Computed values

CsRb₂In₉ (space group I-4m2)
functional: PET-MAD-S 1.6 (machine-learned potential)
average volume per atom: 34.5 A^3/atom

HfZr2S6 (space group P-31m), sheet, 3 layers
functional: HSE06+D3
cleaving energy: 0.25 J/m2